| compound | symmetry | system | functional | remark | common logarithm of the equilibrium pair formation constant at 100 °C (pairs over the product of unbound solutes, each normalised per host atom, at infinite dilution) | common logarithm of the equilibrium pair formation constant at 400 °C (pairs over the product of unbound solutes, each normalised per host atom, at infinite dilution) |
|---|---|---|---|---|---|---|
| cubic Cu | Fm-3m, cubic | interstitial C paired with Mg substituting for Cu, 108-site supercell | DFT (r2SCAN) | not checked against measurements; only an order of magnitude, with no vibrational entropy | 2.8 | 2.1 |
| Ir | Fm-3m | Ti-N pair (Ti on Ir's site and interstitial N), 108-site supercell | DFT (r2SCAN) | not checked against measurements; only an order of magnitude, with no vibrational entropy | 5.3 | 3.2 |